Relaxed structures from a DFT study of Si on C's site at the 90° Shockley partial in C (Fd-3m)

They can include metastable forms and reference structures, such as a clean host or a free molecule. Learned potentials proposed many of the starting structures, and made any amorphous part.

The defect in the dipole's cell (C575Si, charge -1, net moment 1 μB), relaxed in r2SCAN:
576
Lattice="12.3639 -12.4029 0.0097 13.8274 12.4029 -0.0127 0 0 10.0687" pbc="T T T"
C 12.921 -10.568 0.015
C 14.333 -10.039 0.016
C 9.913 -8.514 0.008
C 14.274 -8.497 0.012
C 11.362 -7.99 0.009
C 15.696 -7.968 0.008
C 11.339 -6.438 0.008
C 15.68 -6.447 0.007
C 12.795 -5.927 0.009
C 12.814 -4.382 0.01
C 17.124 -4.441 0.006
C 18.562 -3.976 0.012
C 14.276 -3.88 0.011
C 9.896 -3.839 0.006
C 18.567 -2.497 0.011
C 22.797 -2.39 0.001
C 9.959 -2.286 0.009
C 14.342 -2.338 0.014
C 2.356 -1.814 0.015
C 11.476 -1.789 0.011
C 15.801 -1.849 0.015
C 15.929 -0.295 0.017
C 24.048 -0.276 -0.001
C 2.193 -0.247 0.033
C 11.629 -0.244 0.021
C 17.398 0.15 0.049
C 22.555 0.217 0.002
C 0.704 0.265 0.017
C 4.98 0.316 0.046
C 13.114 0.259 0.013
C 17.679 1.714 0.012
C 13.257 1.804 0.011
C 22.358 1.787 0
C 4.833 1.891 0.006
C 8.999 1.929 0.018
C 14.749 2.309 0.01
C 23.804 2.336 -0.003
C 10.432 2.377 0.007
C 10.487 3.903 0.003
C 14.821 3.856 0.006
C 11.934 4.397 0.002
C 16.308 4.36 0.006
C 20.764 4.363 -0.007
C 11.953 5.93 0
C 16.32 5.919 0.001
C 9.073 6.444 0.001
C 13.399 6.442 -0.001
C 17.79 6.442 -0.001
C 9.061 7.961 0.002
C 13.378 7.985 -0.004
C 17.766 8.009 -0.005
C 10.485 8.482 -0.005
C 14.817 8.506 -0.003
C 14.751 10.054 -0.003
C 11.833 10.557 -0.008
C 8.776 0.447 0.175
C 7.274 0.458 0.843
C 6.947 1.943 1.138
C 7.662 -3.811 1.233
C 7.673 -2.231 1.203
C 21.873 -0.361 1.249
C 8.328 2.475 1.247
C 5.48 4.454 1.23
C 12.579 10.041 1.248
C 10.748 -10.58 1.267
C 12.173 -10.049 1.271
C 12.107 -8.503 1.269
C 16.423 -8.474 1.261
C 9.16 -8 1.266
C 13.541 -7.984 1.269
C 9.137 -6.436 1.263
C 13.52 -6.444 1.268
C 17.837 -6.446 1.253
C 19.282 -5.961 1.261
C 6.181 -5.936 1.265
C 10.605 -5.918 1.267
C 14.962 -5.935 1.267
C 19.276 -4.463 1.268
C 10.619 -4.361 1.268
C 14.979 -4.406 1.269
C 6.169 -4.346 1.257
C 12.1 -3.86 1.271
C 16.421 -3.919 1.268
C 20.69 -3.926 1.27
C 16.473 -2.395 1.273
C 20.661 -2.385 1.273
C 3.127 -2.321 1.273
C 12.167 -2.314 1.274
C 17.905 -1.932 1.278
C 22.066 -1.882 1.258
C 4.587 -1.761 1.282
C 13.652 -1.812 1.274
C 9.263 -1.739 1.251
C 17.993 -0.411 1.286
C 13.781 -0.265 1.278
C 4.435 -0.2 1.342
C 9.516 -0.189 1.314
Si 19.87 0.049 1.31
C 15.259 0.233 1.276
C 2.89 0.292 1.303
C 10.973 0.283 1.288
C 24.736 0.253 1.252
C 11.103 1.832 1.271
C 15.443 1.778 1.271
C 20.039 1.839 1.27
C 2.712 1.854 1.268
C 12.568 2.329 1.269
C 16.983 2.269 1.27
C 21.564 2.299 1.257
C 4.1 2.401 1.259
C 17.037 3.83 1.264
C 12.638 3.872 1.263
C 21.524 3.858 1.255
C 8.347 3.96 1.254
C 18.535 4.334 1.263
C 9.785 4.428 1.257
C 14.106 4.378 1.262
C 9.796 5.942 1.257
C 14.125 5.925 1.258
C 18.536 5.922 1.257
C 11.233 6.446 1.255
C 15.586 6.44 1.258
C 11.214 7.975 1.252
C 15.564 7.994 1.256
C 12.641 8.498 1.252
C 17.019 8.527 1.255
C 13.995 10.57 1.252
C 13.85 12.141 1.252
C 7.371 -0.158 2.317
C 6.206 2.468 2.434
C 12.926 -10.567 2.53
C 14.336 -10.036 2.533
C 9.915 -8.514 2.525
C 14.276 -8.496 2.528
C 11.364 -7.989 2.527
C 15.699 -7.972 2.525
C 6.922 -6.457 2.525
C 11.34 -6.438 2.526
C 15.682 -6.448 2.525
C 8.395 -5.916 2.519
C 12.796 -5.926 2.527
C 17.118 -5.947 2.519
C 12.815 -4.382 2.529
C 17.127 -4.439 2.526
C 8.396 -4.335 2.511
C 18.566 -3.973 2.527
C 14.277 -3.88 2.529
C 5.432 -3.817 2.521
C 9.891 -3.833 2.527
C 18.571 -2.491 2.543
C 22.806 -2.394 2.511
C 9.942 -2.276 2.534
C 14.344 -2.337 2.532
C 5.388 -2.22 2.514
C 2.349 -1.816 2.526
C 11.468 -1.786 2.538
C 15.803 -1.848 2.532
C 7.02 -1.697 2.451
C 15.93 -0.295 2.535
C 24.063 -0.277 2.502
C 2.188 -0.246 2.537
C 17.399 0.152 2.513
C 22.566 0.216 2.477
C 0.712 0.266 2.521
C 13.109 0.26 2.545
C 17.68 1.715 2.532
C 13.256 1.805 2.531
C 22.363 1.788 2.505
C 4.808 1.94 2.525
C 8.968 1.878 2.517
C 19.298 2.234 2.55
C 14.749 2.31 2.527
C 23.809 2.337 2.511
C 10.418 2.354 2.525
C 19.272 3.818 2.543
C 10.479 3.892 2.517
C 14.822 3.857 2.522
C 6.202 3.963 2.47
C 11.931 4.39 2.519
C 16.31 4.362 2.52
C 20.767 4.363 2.52
C 7.633 4.453 2.505
C 11.951 5.925 2.514
C 16.323 5.923 2.516
C 7.636 5.952 2.513
C 9.075 6.448 2.511
C 13.398 6.439 2.515
C 17.797 6.449 2.515
C 9.065 7.963 2.513
C 13.378 7.982 2.511
C 17.777 8.026 2.511
C 10.489 8.48 2.508
C 14.816 8.504 2.512
C 14.749 10.052 2.51
C 11.841 10.555 2.501
C 19.947 -1.944 2.643
C 11.618 -0.242 2.555
C 8.823 0.318 2.555
C 5.029 0.444 2.697
C 19.629 -0.483 3.063
C 6.52 0.453 3.376
C 18.144 -0.461 3.66
C 21.98 -0.314 3.738
C 6.85 1.931 3.67
C 10.752 -10.583 3.784
C 12.176 -10.05 3.788
C 12.109 -8.503 3.787
C 16.422 -8.467 3.788
C 9.164 -8.001 3.785
C 13.543 -7.983 3.787
C 9.139 -6.437 3.78
C 13.522 -6.443 3.786
C 17.842 -6.444 3.773
C 19.284 -5.954 3.782
C 6.179 -5.935 3.782
C 10.606 -5.918 3.784
C 14.965 -5.932 3.785
C 19.289 -4.454 3.788
C 10.62 -4.363 3.785
C 14.984 -4.402 3.787
C 6.168 -4.348 3.777
C 20.726 -3.965 3.796
C 12.103 -3.86 3.787
C 16.429 -3.912 3.786
C 7.657 -3.812 3.769
C 20.72 -2.467 3.818
C 16.48 -2.389 3.792
C 3.117 -2.33 3.779
C 12.173 -2.315 3.791
C 7.665 -2.228 3.752
C 17.91 -1.945 3.782
C 22.096 -1.895 3.765
C 4.555 -1.762 3.777
C 13.66 -1.81 3.792
C 9.224 -1.739 3.812
C 13.798 -0.263 3.798
C 4.286 -0.193 3.84
C 15.281 0.236 3.791
C 24.757 0.25 3.761
C 2.841 0.286 3.806
C 10.925 0.289 3.825
C 20.153 1.727 3.837
C 11.095 1.832 3.791
C 15.448 1.782 3.785
C 2.708 1.858 3.786
C 12.568 2.327 3.787
C 16.978 2.276 3.777
C 21.601 2.301 3.786
C 4.1 2.417 3.786
C 8.292 2.393 3.758
C 17.034 3.836 3.778
C 8.33 3.922 3.763
C 12.638 3.871 3.78
C 21.533 3.857 3.777
C 9.776 4.409 3.77
C 14.107 4.377 3.779
C 18.53 4.352 3.782
C 5.484 4.451 3.751
C 9.792 5.929 3.769
C 14.126 5.923 3.775
C 18.532 5.929 3.776
C 11.234 6.435 3.769
C 15.586 6.437 3.774
C 11.22 7.962 3.764
C 15.562 7.991 3.771
C 12.646 8.493 3.766
C 17.014 8.523 3.77
C 12.588 10.037 3.762
C 14.003 10.568 3.767
C 13.867 12.14 3.765
C 9.37 -0.194 3.861
C 20.537 0.163 3.982
C 6.428 -0.178 4.831
C 9.915 -8.519 5.044
C 14.278 -8.493 5.047
C 11.365 -7.99 5.046
C 15.701 -7.963 5.043
C 6.921 -6.458 5.042
C 11.34 -6.437 5.044
C 15.687 -6.438 5.043
C 8.395 -5.922 5.036
C 12.798 -5.924 5.045
C 17.128 -5.933 5.036
C 12.818 -4.379 5.046
C 17.145 -4.414 5.042
C 8.4 -4.346 5.027
C 14.283 -3.874 5.046
C 18.592 -3.932 5.048
C 5.399 -3.846 5.035
C 9.896 -3.84 5.041
C 22.831 -2.423 5.02
C 5.34 -2.291 5.027
C 9.959 -2.286 5.045
C 14.353 -2.33 5.049
C 2.357 -1.814 5.049
C 11.477 -1.789 5.047
C 15.824 -1.837 5.045
C 6.795 -1.723 4.962
C 15.997 -0.292 5.025
C 24.1 -0.285 5.016
C 17.535 0.185 4.996
C 22.658 0.188 4.984
C 17.703 1.733 5.015
C 13.262 1.804 5.048
C 22.383 1.764 5.035
C 4.833 1.891 5.041
C 19.272 2.238 5.039
C 14.756 2.308 5.045
C 23.816 2.332 5.037
C 6.207 2.448 4.967
C 10.433 2.377 5.041
C 19.271 3.82 5.034
C 10.488 3.902 5.035
C 14.823 3.855 5.04
C 6.198 3.953 4.999
C 7.631 4.441 5.02
C 11.935 4.396 5.036
C 16.309 4.357 5.038
C 20.761 4.356 5.032
C 7.638 5.943 5.025
C 11.955 5.928 5.032
C 16.321 5.919 5.035
C 9.083 6.427 5.03
C 13.401 6.44 5.032
C 17.789 6.445 5.033
C 9.08 7.929 5.033
C 13.381 7.982 5.029
C 17.766 8.01 5.029
C 10.503 8.459 5.019
C 14.819 8.505 5.03
C 14.754 10.052 5.03
C 11.859 10.542 5.018
C 12.927 -10.567 5.051
C 14.337 -10.037 5.052
C 18.633 -2.405 5.056
C 20.086 -1.951 5.102
C 2.196 -0.247 5.068
C 11.632 -0.244 5.061
C 0.713 0.265 5.053
C 4.979 0.316 5.081
C 13.124 0.259 5.053
C 8.999 1.929 5.052
C 8.776 0.447 5.209
C 20.433 -0.458 5.342
C 7.274 0.457 5.877
C 21.919 -0.453 6.123
C 7.673 -2.231 6.238
C 6.947 1.942 6.173
C 10.756 -10.584 6.303
C 12.178 -10.05 6.307
C 12.109 -8.503 6.304
C 16.425 -8.472 6.295
C 9.151 -8.022 6.3
C 13.545 -7.981 6.304
C 9.13 -6.446 6.297
C 13.525 -6.439 6.303
C 17.84 -6.443 6.287
C 19.282 -5.96 6.294
C 6.18 -5.934 6.299
C 10.603 -5.923 6.302
C 14.97 -5.926 6.301
C 19.29 -4.46 6.301
C 10.618 -4.363 6.302
C 14.992 -4.391 6.303
C 6.168 -4.345 6.291
C 20.73 -3.995 6.308
C 12.102 -3.859 6.305
C 16.444 -3.893 6.301
C 7.661 -3.811 6.267
C 20.736 -2.519 6.317
C 16.508 -2.354 6.303
C 3.126 -2.321 6.308
C 12.171 -2.312 6.308
C 22.125 -1.953 6.275
C 17.963 -1.875 6.306
C 4.587 -1.761 6.317
C 13.664 -1.808 6.308
C 9.263 -1.738 6.286
C 13.813 -0.265 6.311
C 18.13 -0.323 6.293
C 9.517 -0.189 6.348
C 15.331 0.238 6.307
C 19.588 0.159 6.343
C 24.747 0.246 6.286
C 2.89 0.292 6.34
C 10.974 0.283 6.322
C 19.919 1.705 6.316
C 11.105 1.832 6.305
C 15.466 1.779 6.303
C 2.712 1.854 6.304
C 21.548 2.218 6.289
C 12.571 2.329 6.304
C 16.995 2.265 6.302
C 4.1 2.401 6.294
C 8.328 2.474 6.282
C 17.04 3.829 6.298
C 21.5 3.822 6.287
C 12.64 3.872 6.298
C 8.348 3.957 6.289
C 18.534 4.344 6.297
C 9.787 4.423 6.292
C 14.107 4.377 6.297
C 5.481 4.455 6.264
C 9.802 5.93 6.291
C 14.126 5.924 6.293
C 18.534 5.927 6.291
C 11.237 6.44 6.291
C 15.587 6.439 6.293
C 11.224 7.966 6.287
C 15.563 7.994 6.291
C 12.647 8.493 6.287
C 17.018 8.528 6.29
C 12.589 10.034 6.283
C 14 10.567 6.288
C 13.856 12.139 6.291
C 4.435 -0.2 6.378
C 7.371 -0.158 7.351
C 8.395 -4.336 7.544
C 5.388 -2.219 7.548
C 7.02 -1.697 7.485
C 20.065 -0.495 7.516
C 24.042 -0.288 7.523
C 22.533 0.197 7.496
C 22.355 1.763 7.528
C 23.804 2.325 7.539
C 6.206 2.467 7.468
C 6.202 3.962 7.504
C 20.76 4.355 7.548
C 7.632 4.45 7.539
C 7.638 5.947 7.546
C 17.796 6.452 7.549
C 13.378 7.982 7.549
C 17.776 8.027 7.546
C 10.497 8.468 7.55
C 14.816 8.504 7.549
C 14.748 10.051 7.548
C 11.846 10.549 7.54
C 12.925 -10.568 7.567
C 14.336 -10.036 7.569
C 9.91 -8.523 7.557
C 14.277 -8.495 7.562
C 11.362 -7.993 7.56
C 15.7 -7.97 7.558
C 6.92 -6.459 7.555
C 11.339 -6.44 7.559
C 15.686 -6.444 7.557
C 8.392 -5.919 7.552
C 12.797 -5.926 7.56
C 17.123 -5.94 7.55
C 12.818 -4.38 7.561
C 17.137 -4.425 7.556
C 14.284 -3.874 7.561
C 18.576 -3.949 7.557
C 5.431 -3.816 7.555
C 9.89 -3.834 7.56
C 18.604 -2.441 7.563
C 22.82 -2.404 7.553
C 9.943 -2.276 7.566
C 14.355 -2.33 7.563
C 20.031 -1.969 7.553
C 2.347 -1.817 7.563
C 11.47 -1.785 7.57
C 15.826 -1.837 7.566
C 16 -0.292 7.587
C 2.186 -0.247 7.575
C 11.623 -0.242 7.584
C 17.534 0.185 7.612
C 0.706 0.265 7.561
C 8.823 0.318 7.589
C 13.121 0.26 7.573
C 17.7 1.733 7.593
C 13.263 1.805 7.563
C 4.808 1.939 7.559
C 8.968 1.878 7.551
C 19.266 2.245 7.577
C 14.758 2.308 7.561
C 10.418 2.354 7.559
C 19.269 3.822 7.562
C 10.48 3.891 7.554
C 14.824 3.856 7.556
C 11.932 4.39 7.555
C 16.311 4.359 7.556
C 11.952 5.925 7.552
C 16.323 5.923 7.551
C 9.083 6.429 7.551
C 13.399 6.439 7.551
C 9.078 7.928 7.553
C 5.029 0.444 7.732
C 6.52 0.452 8.411
C 20.481 0.165 8.705
C 6.85 1.931 8.704
C 10.738 -10.585 8.817
C 12.169 -10.053 8.822
C 12.105 -8.506 8.82
C 16.421 -8.469 8.821
C 9.161 -8.004 8.814
C 13.541 -7.985 8.82
C 9.137 -6.439 8.812
C 13.521 -6.444 8.819
C 17.839 -6.446 8.804
C 19.281 -5.957 8.811
C 6.179 -5.935 8.814
C 10.605 -5.919 8.816
C 14.963 -5.934 8.817
C 19.283 -4.459 8.816
C 10.62 -4.363 8.817
C 14.981 -4.404 8.819
C 6.169 -4.348 8.81
C 20.72 -3.97 8.813
C 12.102 -3.86 8.819
C 16.425 -3.915 8.818
C 7.657 -3.812 8.802
C 20.703 -2.475 8.803
C 16.475 -2.391 8.822
C 3.116 -2.33 8.814
C 12.173 -2.315 8.822
C 7.665 -2.228 8.785
C 17.903 -1.953 8.841
C 22.075 -1.887 8.809
C 4.555 -1.762 8.812
C 13.661 -1.81 8.821
C 9.224 -1.739 8.845
C 13.8 -0.264 8.823
C 21.932 -0.315 8.798
C 15.285 0.236 8.825
C 2.84 0.286 8.841
C 24.717 0.251 8.802
C 20.133 1.729 8.789
C 11.095 1.832 8.824
C 15.449 1.782 8.823
C 2.707 1.857 8.82
C 12.568 2.327 8.819
C 16.977 2.275 8.83
C 21.588 2.298 8.799
C 4.099 2.416 8.82
C 8.292 2.393 8.792
C 17.034 3.836 8.818
C 8.33 3.922 8.799
C 12.639 3.871 8.815
C 21.528 3.855 8.802
C 5.483 4.45 8.783
C 9.776 4.409 8.81
C 14.107 4.376 8.814
C 18.529 4.354 8.811
C 9.792 5.929 8.811
C 14.125 5.923 8.81
C 18.531 5.93 8.807
C 11.232 6.438 8.81
C 15.586 6.437 8.81
C 11.215 7.968 8.808
C 15.562 7.991 8.806
C 12.641 8.497 8.807
C 17.014 8.523 8.805
C 12.58 10.042 8.804
C 13.996 10.57 8.806
C 13.849 12.139 8.804
C 4.286 -0.193 8.875
C 9.37 -0.194 8.893
C 10.925 0.289 8.855
C 18.137 -0.47 8.977
C 19.623 -0.495 9.653
C 6.428 -0.178 9.865
C 19.944 -1.953 9.994
C 6.795 -1.723 9.996
C 6.207 2.449 10.001
C 6.197 3.953 10.033
C 6.922 -6.457 10.073
C 8.396 -5.92 10.068
C 17.116 -5.947 10.068
C 8.4 -4.345 10.06
C 5.4 -3.847 10.07
C 5.34 -2.292 10.061
C 19.291 2.236 10.063
C 19.27 3.819 10.054
C 7.631 4.443 10.054
C 7.635 5.946 10.06
